Al<sub>4</sub>Sb<sub>3</sub>As (P-43m), Ag interstitial, ordered structure, atoms exchanged with the bulk elements by HSE06 hybrid DFT (remark: a lower state may be missing; not checked against measurements) → E<sub>form</sub> (E<sub>F</sub> at midgap) 1.06 eV, most stable charge state with the Fermi level at midgap 1 e, formation energy at the VBM for charge state +1 0.34 eV, formation energy at the VBM for charge state 0 1.73 eV